Simulation summary

r²SCAN predicts that LaPtAg in Cmcm, no. 63 has an electrons per atom (filled shells, La 5d) of 2.2, a band centre from the Fermi level (filled shells, La 5d) of -2.83 eV, an electrons per atom (filled shells, La 4f) of 0.2, a band centre from the Fermi level (filled shells, La 4f) of -2.57 eV, an electrons per atom (filled shells, Pt 5d) of 9.0 and a band centre from the Fermi level (filled shells, Pt 5d) of -3.32 eV.
r2SCAN+rVV10 gives C₁₃H₁₃CuN₃O₃ in P2₁, no. 4 an electrons per atom (filled shells, N 2p) of 3.2, a band centre from the valence band top (filled shells, N 2p) of -5.24 eV, an electrons per atom (filled shells, H 1s) of 0.7, a band centre from the valence band top (filled shells, H 1s) of -5.98 eV, an electrons per atom (filled shells, Cu 3d) of 9.3 and a band centre from the valence band top (filled shells, Cu 3d) of -2.10 eV.
r2SCAN+rVV10 gives Ba₈P₅ in C2/m, no. 12 an electrons per atom (filled shells, Ba 5p) of 6.0, a band centre from the Fermi level (filled shells, Ba 5p) of -13.70 eV, an electrons per atom (filled shells, P 3p) of 4.9 and a band centre from the Fermi level (filled shells, P 3p) of -1.39 eV.
r²SCAN predicts that HfFe₄P₁₂ in Im3̄, no. 204 has an electrons per atom (filled shells, Hf 5d) of 2.9, a band centre from the Fermi level (filled shells, Hf 5d) of -4.49 eV, an electrons per atom (filled shells, Fe 3d) of 7.1, a band centre from the Fermi level (filled shells, Fe 3d) of -2.30 eV, an electrons per atom (filled shells, P 3p) of 3.4 and a band centre from the Fermi level (filled shells, P 3p) of -4.75 eV.
r²SCAN predicts that CeAuN in P4/nmm, no. 129 has an electrons per atom (filled shells, Ce 5d) of 1.9, a band centre from the valence band top (filled shells, Ce 5d) of -3.18 eV, an electrons per atom (filled shells, Ce 4f) of 0.9, a band centre from the valence band top (filled shells, Ce 4f) of -1.69 eV, an electrons per atom (filled shells, Au 5d) of 9.7 and a band centre from the valence band top (filled shells, Au 5d) of -3.63 eV.
r2SCAN+rVV10 gives CsAg₂IrCl₈ in P1̄, no. 2 an electrons per atom (filled shells, Cl 3p) of 5.4 and a band centre from the Fermi level (filled shells, Cl 3p) of -2.83 eV.
r²SCAN gives K₃Ag₃ZnF₈ in R3̄m, no. 166 an electrons per atom (filled shells, K 3p) of 6.0, a band centre from the valence band top (filled shells, K 3p) of -11.85 eV, an electrons per atom (filled shells, Ag 4d) of 10, a band centre from the valence band top (filled shells, Ag 4d) of -0.82 eV, an electrons per atom (filled shells, Zn 3d) of 10 and a band centre from the valence band top (filled shells, Zn 3d) of -3.94 eV.
r²SCAN gives Y6PdGe2 in P-62m an electrons per atom (filled shells, Y 4d) of 2.0, a band centre from the Fermi level (filled shells, Y 4d) of -1.50 eV, an electrons per atom (filled shells, Pd 4d) of 9.2, a band centre from the Fermi level (filled shells, Pd 4d) of -3.46 eV, an electrons per atom (filled shells, Ge 4s) of 1.4 and a band centre from the Fermi level (filled shells, Ge 4s) of -8.15 eV.
r²SCAN gives Y₃Co₂Zn₄ in C2/m, no. 12 an electrons per atom (filled shells, Y 4d) of 2.5, a band centre from the Fermi level (filled shells, Y 4d) of -1.94 eV, an electrons per atom (filled shells, Co 3d) of 7.9, a band centre from the Fermi level (filled shells, Co 3d) of -1.97 eV, an electrons per atom (filled shells, Zn 3d) of 9.9 and a band centre from the Fermi level (filled shells, Zn 3d) of -7.29 eV.
r²SCAN gives Zr₄GaGe₃ in Pm, no. 6 an electrons per atom (filled shells, Ge 4s) of 1.3, a band centre from the Fermi level (filled shells, Ge 4s) of -9.26 eV, an electrons per atom (filled shells, Ge 4p) of 2.9 and a band centre from the Fermi level (filled shells, Ge 4p) of -3.33 eV.
r2SCAN+U gives Sc₇V₉O₂₄ in P1, no. 1 an electrons per atom (filled shells, Sc 3d) of 1.2, a band centre from the valence band top (filled shells, Sc 3d) of -4.83 eV, an electrons per atom (filled shells, V 3d) of 3.1, a band centre from the valence band top (filled shells, V 3d) of -2.58 eV, an electrons per atom (filled shells, O 2p) of 5.0 and a band centre from the valence band top (filled shells, O 2p) of -4.46 eV.
r2SCAN+rVV10 gives C17H15NO3 in P-1 an electrons per atom (filled shells, N 2p) of 2.6 and a band centre from the valence band top (filled shells, N 2p) of -7.16 eV.
r²SCAN predicts that TiMnCoRh in F4̄3m, no. 216 has an electrons per atom (filled shells, Rh 4d) of 8.4 and a band centre from the Fermi level (filled shells, Rh 4d) of -3.39 eV.
r²SCAN predicts that BaCu₂In in P6₃/mmc, no. 194 has an electrons per atom (filled shells, Ba 5p) of 6.0, a band centre from the Fermi level (filled shells, Ba 5p) of -14.08 eV, an electrons per atom (filled shells, Cu 3d) of 9.8, a band centre from the Fermi level (filled shells, Cu 3d) of -2.99 eV, an electrons per atom (filled shells, In 5s) of 1.4 and a band centre from the Fermi level (filled shells, In 5s) of -5.94 eV.
r²SCAN gives Ti2Mn3Si in P63/mmc an electrons per atom (filled shells, Ti 3d) of 2.9, a band centre from the Fermi level (filled shells, Ti 3d) of -1.61 eV, an electrons per atom (filled shells, Mn 3d) of 5.8, a band centre from the Fermi level (filled shells, Mn 3d) of -2.41 eV, an electrons per atom (filled shells, Si 3p) of 3.3 and a band centre from the Fermi level (filled shells, Si 3p) of -3.78 eV.
r2SCAN+U gives CsFe(HPO4)F2 in C2221 an electrons per atom (filled shells, Cs 5p) of 6.0, a band centre from the valence band top (filled shells, Cs 5p) of -5.58 eV, an electrons per atom (filled shells, Fe 3d) of 5.5, a band centre from the valence band top (filled shells, Fe 3d) of -5.55 eV, an electrons per atom (filled shells, H 1s) of 0.3 and a band centre from the valence band top (filled shells, H 1s) of -7.26 eV.
r²SCAN gives Ce₂SnS₅ in Pbam, no. 55 an electrons per atom (filled shells, Ce 5d) of 1.7, an electrons per atom (filled shells, Ce 4f) of 1.2, a band centre from the Fermi level (filled shells, Ce 4f) of -0.36 eV, an electrons per atom (filled shells, Sn 5s) of 1.2, a band centre from the Fermi level (filled shells, Sn 5s) of -8.66 eV and an electrons per atom (filled shells, Sn 5p) of 1.9.
r2SCAN+rVV10 predicts that HgInPSe in R3m, no. 160 has an electrons per atom (filled shells, Hg 5d) of 9.9, a band centre from the valence band top (filled shells, Hg 5d) of -6.74 eV, an electrons per atom (filled shells, In 5s) of 1.0, a band centre from the valence band top (filled shells, In 5s) of -6.21 eV, an electrons per atom (filled shells, In 5p) of 1.6 and an electrons per atom (filled shells, P 3p) of 3.9.
r²SCAN gives Mg14FeSn in P-6m2 an electrons per atom (filled shells, Fe 3d) of 6.8, a band centre from the Fermi level (filled shells, Fe 3d) of -2.95 eV, an electrons per atom (filled shells, Sn 5s) of 1.8, a band centre from the Fermi level (filled shells, Sn 5s) of -7.57 eV, an electrons per atom (filled shells, Sn 5p) of 4.2 and a band centre from the Fermi level (filled shells, Sn 5p) of -3.00 eV.
r2SCAN+rVV10 gives C₉H₆O₃OsTe in P2₁/c, no. 14 an electrons per atom (filled shells, Os 5d) of 6.9, a band centre from the valence band top (filled shells, Os 5d) of -2.91 eV, an electrons per atom (filled shells, H 1s) of 0.8, a band centre from the valence band top (filled shells, H 1s) of -4.69 eV, an electrons per atom (filled shells, C 2p) of 2.7 and a band centre from the valence band top (filled shells, C 2p) of -4.81 eV.
r2SCAN+rVV10 gives Cs₂HgH₂Br₆ in C2/m, no. 12 an electrons per atom (filled shells, Br 4p) of 5.5 and a band centre from the valence band top (filled shells, Br 4p) of -1.92 eV.
r²SCAN gives La₂Mg₃Co₂ in C2/m, no. 12 an electrons per atom (filled shells, La 5d) of 2.7, a band centre from the Fermi level (filled shells, La 5d) of -1.80 eV, an electrons per atom (filled shells, La 4f) of 0.2, a band centre from the Fermi level (filled shells, La 4f) of -1.24 eV, an electrons per atom (filled shells, Co 3d) of 7.9 and a band centre from the Fermi level (filled shells, Co 3d) of -2.04 eV.
r²SCAN gives Y₂RuIn in P4/mmm, no. 123 an electrons per atom (filled shells, Y 4d) of 2.0, a band centre from the Fermi level (filled shells, Y 4d) of -1.88 eV, an electrons per atom (filled shells, Ru 4d) of 7.4, a band centre from the Fermi level (filled shells, Ru 4d) of -1.75 eV, an electrons per atom (filled shells, In 5s) of 1.2 and a band centre from the Fermi level (filled shells, In 5s) of -5.66 eV.
r²SCAN gives LaEuIr₂B₂N₂ in P4mm, no. 99 an electrons per atom (filled shells, Eu 4f) of 6.6, a band centre from the Fermi level (filled shells, Eu 4f) of -0.41 eV, an electrons per atom (filled shells, Ir 5d) of 7.9, a band centre from the Fermi level (filled shells, Ir 5d) of -3.13 eV, an electrons per atom (filled shells, B 2p) of 2.1 and a band centre from the Fermi level (filled shells, B 2p) of -4.89 eV.
r²SCAN gives Fe₁₄ZnGa in Cmmm, no. 65 an electrons per atom (filled shells, Fe 3d) of 6.8, a band centre from the Fermi level (filled shells, Fe 3d) of -2.41 eV, an electrons per atom (filled shells, Zn 3d) of 9.9, a band centre from the Fermi level (filled shells, Zn 3d) of -7.58 eV, an electrons per atom (filled shells, Ga 4s) of 1.3 and a band centre from the Fermi level (filled shells, Ga 4s) of -7.70 eV.
r2SCAN+rVV10 predicts that alpha-iodic acid has an electrons per atom (filled shells, H 1s) of 0.3, a band centre from the valence band top (filled shells, H 1s) of -6.46 eV, an electrons per atom (filled shells, I 5p) of 2.2, a band centre from the valence band top (filled shells, I 5p) of -5.08 eV, an electrons per atom (filled shells, O 2p) of 4.9 and a band centre from the valence band top (filled shells, O 2p) of -2.44 eV.
r²SCAN gives AlAm₂TaO₆ in I4/m, no. 87 an electrons per atom (filled shells, Al 3p) of 0.6, a band centre from the valence band top (filled shells, Al 3p) of -7.90 eV, an electrons per atom (filled shells, Am 6d) of 0.9, a band centre from the valence band top (filled shells, Am 6d) of -6.42 eV, an electrons per atom (filled shells, Am 5f) of 6.8 and a band centre from the valence band top (filled shells, Am 5f) of -0.34 eV.
r2SCAN+rVV10 gives In₄Bi in Cmce, no. 64 an electrons per atom (filled shells, Bi 6p) of 3.1 and a band centre from the Fermi level (filled shells, Bi 6p) of -2.84 eV.
r²SCAN gives Pt₄Cu₃Ga in I4/mmm, no. 139 an electrons per atom (filled shells, Pt 5d) of 9.1, a band centre from the Fermi level (filled shells, Pt 5d) of -3.23 eV, an electrons per atom (filled shells, Cu 3d) of 9.7, a band centre from the Fermi level (filled shells, Cu 3d) of -2.41 eV, an electrons per atom (filled shells, Ga 4s) of 1.2 and a band centre from the Fermi level (filled shells, Ga 4s) of -7.50 eV.
r2SCAN+rVV10 gives Nb₆TeSe₂ in C2/m, no. 12 an electrons per atom (filled shells, Se 4p) of 4.3 and a band centre from the Fermi level (filled shells, Se 4p) of -4.75 eV.
r2SCAN+U predicts that BaSr2VF8 in P2/m has an electrons per atom (filled shells, Ba 5p) of 5.9, a band centre from the valence band top (filled shells, Ba 5p) of -12.94 eV, an electrons per atom (filled shells, V 3d) of 3.3, a band centre from the valence band top (filled shells, V 3d) of -0.67 eV, an electrons per atom (filled shells, F 2p) of 5.7 and a band centre from the valence band top (filled shells, F 2p) of -5.69 eV.
r²SCAN predicts that Ti₆CN₅ in C2/m, no. 12 has an electrons per atom (filled shells, Ti 3d) of 2.5, a band centre from the Fermi level (filled shells, Ti 3d) of -4.06 eV, an electrons per atom (filled shells, C 2p) of 3.4, a band centre from the Fermi level (filled shells, C 2p) of -4.18 eV, an electrons per atom (filled shells, N 2p) of 4.2 and a band centre from the Fermi level (filled shells, N 2p) of -5.34 eV.